[r²SCAN+rVV10] hydrogenated amorphous silicon carbide (SiC:H) with 42% H (modelled as Si40C44H60), reaction Si-Si + H2 → Si-H + H-Si of one molecule with one Si-Si bond, at one 2.49 Å bond picked for a low product, with the attacked Si bonded to 3 C and 1 Si, and the leaving Si to 1 H, 2 C and 1 Si at angles of 96°, 107° and 119° to the bond, with the molecule beside it, before it reacts (remark: the glass is a bond-switching model): distance from the attacked Si to the leaving Si = 2.49 Å, distance from the attacked Si to the molecule's attacking H = 2.09 Å, distance from the molecule's attacking H to the transferred H = 0.75 Å, distance from the leaving Si to the transferred H = 2.60 Å